Simulation summary

a mean-field microkinetic model on RPBE//rev-vdW-DF2 (worse than guessing on published processes) gives thermally activated (plasma-free) ALD of Al3Ta on Al3Ta(110) with Al termination, half-cycles in the order Ta(CH3)3Cl2, AlH(CH3)2 (doses: 10 Pa for 2 s then 100 Pa for 10 s, with 5 s purges) (remark: this model missed its lab check; growth from the precursor alone may be false; the model has no sink for the precursor's carbon, so any that stays limits growth; saturation is unsure, as dense layers rebuild the surface; no growth of Al3Ta; that may be false, as this functional puts deposition too far uphill) a net Al growth per cycle at 100 °C of 0.00 atoms/nm² and a net Ta growth per cycle at 100 °C of 0.00 atoms/nm².
a mean-field microkinetic model on rev-vdW-DF2 (worse than guessing on published processes) gives the Ni(iPr-DAD)2/Al(CH3)3/H2 thermal ALD process for NiAl on Al/Ni-terminated NiAl(110) (doses: 10 Pa for 2 s then 100 Pa for 10 s then 100 Pa for 10 s, with 5 s purges, iPr-dad: 1,4-diisopropyl-1,4-diazabutadiene) (remark: this model missed its lab check; the model has no sink for the precursor's carbon, so any that stays limits growth; the cycles deposit an excess of the co-reactant's metal, off the film's composition, with solid C favoured; the co-reactant alone keeps depositing its own metal) a net Al growth per cycle at 400 °C of 39 atoms/nm² and a net Ni growth per cycle at 400 °C of 0.48 atoms/nm².
a mean-field microkinetic model on rev-vdW-DF2 (worse than guessing on published processes) gives thermal ALD of TiAl on Al-terminated γ-TiAl(110) from Ti(CH3CH(CH3)O)4, then Al(CH3CH(CH2)CH3)3 (doses: 10 Pa for 2 s then 100 Pa for 10 s, with 5 s purges) (remark: this model missed its lab check; the model has no sink for the precursor's carbon, so any that stays limits growth; saturation is unsure, as dense layers rebuild the surface; no growth of TiAl, with solid Al2O3 favoured; that may be false, as this functional puts deposition too far uphill; the co-reactant alone keeps depositing its own metal) a net Al growth per cycle at 200 °C of 0.00 atoms/nm² and a net Ti growth per cycle at 200 °C of 0.00 atoms/nm².
a mean-field microkinetic model on optB88-vdW//rev-vdW-DF2 (worse than guessing on published processes) gives thermal-mode ALD of CoAl, step 1 CoCl2, step 2 Al(C2H5)3, on the CoAl(110) growth surface with both Al and Co in the terminating layer (doses: 10 Pa for 2 s then 100 Pa for 10 s, with 5 s purges) (remark: this model missed its lab check; growth from the precursor alone may be false; unlimited, CVD-like growth from an endless supply of gas, with solid C favoured; the amount may depend on the film's assumed reach) a net Al growth per cycle at 300 °C of 47 atoms/nm² and a net Co growth per cycle at 300 °C of 41 atoms/nm².
a mean-field microkinetic model on RPBE//rev-vdW-DF2 (worse than guessing on published processes) gives thermal ALD of Al3Ti on Al-terminated Al3Ti(110) from Ti(N(CH3)2)3Cp, then AlH3(N(CH3)3) (doses: 10 Pa for 2 s then 100 Pa for 10 s, with 5 s purges) (remark: this model missed its lab check; the model has no sink for the precursor's carbon, so any that stays limits growth; saturation is unsure, as dense layers rebuild the surface; the cycles deposit an excess of the co-reactant's metal; the co-reactant alone keeps depositing its own metal) a net Al growth per cycle at 100 °C of 320000 atoms/nm², a net Ti growth per cycle at 100 °C of 0.00 atoms/nm², a net Al growth per cycle at 200 °C of 1.7e+06 atoms/nm², a net Ti growth per cycle at 200 °C of 0.00 atoms/nm², a net Al growth per cycle at 300 °C of 1.6e+06 atoms/nm² and a net Ti growth per cycle at 300 °C of 0.00 atoms/nm².
a mean-field microkinetic model on RPBE//rev-vdW-DF2 (worse than guessing on published processes) gives thermal ALD of RhAl on Al/Rh-terminated RhAl(110) from [RhCl(PF3)2]2, then AlH3(N(CH3)3) (doses: 10 Pa for 2 s then 100 Pa for 10 s, with 5 s purges) (remark: this model missed its lab check; growth from the precursor alone may be false; growth, off the film's composition, with solid C favoured; the co-reactant alone keeps depositing its own metal; may be a numerical spike) a net Al growth per cycle at 100 °C of 22 atoms/nm² and a net Rh growth per cycle at 100 °C of 0.42 atoms/nm².
a mean-field microkinetic model on rev-vdW-DF2 (worse than guessing on published processes) gives thermal ALD of CuAl2 on Al-terminated θ-CuAl2(001) from [CuI]3, then Al(CH3)2Cl, then H2 (doses: 10 Pa for 2 s then 100 Pa for 10 s then 100 Pa for 10 s, with 5 s purges) (remark: this model missed its lab check; growth from the precursor alone may be false; saturation is unsure, as dense layers rebuild the surface; unlimited, CVD-like growth from an endless supply of gas, off the film's composition, with solid C favoured) a net Al growth per cycle at 300 °C of 0.38 atoms/nm² and a net Cu growth per cycle at 300 °C of 0.86 atoms/nm².
a mean-field microkinetic model on rev-vdW-DF2 (worse than guessing on published processes) gives thermal-mode ALD of IrAl, step 1 Ir(CH2CHCH2)3, step 2 AlH(CH3)2, on the IrAl(110) growth surface with both Al and Ir in the terminating layer (doses: 10 Pa for 2 s then 100 Pa for 10 s, with 5 s purges) (remark: this model missed its lab check; the model has no sink for the precursor's carbon, so any that stays limits growth; no growth of IrAl, with solid C favoured; that may be false, as this functional puts deposition too far uphill) a net Al growth per cycle at 100 °C of 0.00 atoms/nm², a net Ir growth per cycle at 100 °C of 0.00 atoms/nm², a net Al growth per cycle at 200 °C of 0.00 atoms/nm² and a net Ir growth per cycle at 200 °C of 0.00 atoms/nm².